Simulation summary

1. Ir2Rh4Al3Ga3 [Pmmm, #47], +1.6% uniaxial strain along [100]: r2SCAN+SOC calculated band gap 0.00 eV
2. CuAu-ordered CuInS2 [P-4m2], -0.8% biaxial strain in the (001) plane: DFT-r2SCAN onset of strong absorption (10 per μm) 1.964 eV, reflectance at 589 nm 26.29 %, refractive index at 589 nm 2.960, extinction coefficient at 589 nm 0.617, refractive index at 193 nm 2.197, extinction coefficient at 193 nm 2.058; vs measured: unstrained CuInS2 (chalcopyrite, I-42d): refractive index 2.6
3. Ba2CaSb2 [P-3m1]: DFT-PBEsol (remark: without LO-TO splitting) highest zone-center phonon frequency 130 cm-1
4. Ni3Bi [I4/mmm, #139]: DFT-HSE06 (remark: doubtful: it relaxed to a cell whose proportions differ from the given one's by over 8%) lowest optical phonon at the zone centre (negative if imaginary) 133.3 cm⁻¹
5. MgPb3TeS2Se [P1, #1], at 1.5 GPa: DFT-HSE06 calculated band gap 0.92 eV
6. Ti3Mo2Al [P4/mmm], at 12 GPa: DFT (LDA) density of states within about 0.2 eV of the Fermi level 0.984 states/eV per atom
7. Cs2KNiF6 [Fm-3m, #225]: TM net magnetic moment 0.10 μB/atom
8. IrCoNi2Al4 [Pmmm, #47]: DFT-PBEsol calculated band gap 0.00 eV